First-principles data

Formula & Symmetry & Functional & Volume [Å³ per atom] \\
\hline
K6Au2Si3Ge5 & Pm & r²SCAN & 30 \\